Simulation summary

TiNbPb2As2 (P4mm) by HSE06 hybrid DFT (remark: without LO-TO splitting) → highest phonon wavenumber at q = 0 (without LO–TO splitting) 278 cm⁻¹
BiInSe3 (R3m) by r2SCAN+D4 → formation energy from the elements -0.55 eV atom⁻¹
HgAsSb (P3m1) by vdW-DF3-opt1 → lowest optical-branch frequency at the BZ center (negative for an imaginary mode) 63.80 cm⁻¹
CuHg2GaS4 (Ama2) by r2SCAN0 → calculated bandgap 1.71 eV
YLuIn2Al4 (P4/mmm) by OFR2 → average DOS within approximately ±0.2 eV of the Fermi level 0.376 states/eV per atom
Co3AlNi4 (P2/m), using the Co3CuNi4 cell parameters by DFT (PBEsol) → net spin moment 0.74 μ_B/atom
CuZnAs (P63mc) by PET-OMat-S (machine-learned potential) → volume 18.5 Å³ per atom
Hf2FeN (P63/mmc) by HSE06 hybrid DFT (remark: doubtful) → lowest optical-branch frequency at the BZ center (negative for an imaginary mode) 49.46 cm⁻¹
Co5WSi4 (P4/mmm) by DFT (PBEsol) → isotropic aggregate V_S 2.937 km/s, Θ_D (elastic) 444.5 K
hcp Ru (P63/mmc), -1.5% uniaxial strain parallel to [11-20] by LAK → average DOS within approximately ±0.2 eV of the Fermi level 0.826 states/eV per atom, average Fermi velocity 6.435 10⁵ m/s, energy relative to the unstrained structure 4.757 meV per atom, σ (uniaxial, tension positive) -7.437 GPa
Ca2LuRuO6 (C2/m) by HSE06 hybrid DFT → calculated bandgap 2.12 eV
TiPt2S5Se (P3m1), biaxially strained by +2% in the (0001) plane, cell otherwise fixed by rev-vdW-DF2 (remark: doubtful: the gap is so narrow that the bands may be crossed or inverted) → calculated bandgap 0.06 eV
Ti2Co3Ni2Al3 (P4mm), uniaxial ε_[100] = +4.5%, ε_⊥ = 0 by PBEsol+DMFT → maximum long-time d-shell magnetic moment in the paramagnetic phase 0.399 Bohr magnetons, largest instantaneous d-shell magnetic moment 1.629 Bohr magnetons, mass enhancement m*/m 1.445
Na2InBiI6 (R3), -0.5% biaxial strain in the (0001) plane by DFT (PBEsol) → calculated bandgap 1.31 eV
HfTi2Cr2N5 (R-3m) by r2SCAN meta-GGA (remark: not the ground state; doubtful) → volume 9.7 Å³ per atom
Ta4TiVFe2 (P4/mmm) by MACE-MPA-0 (machine-learned potential) → bulk modulus K 214 GPa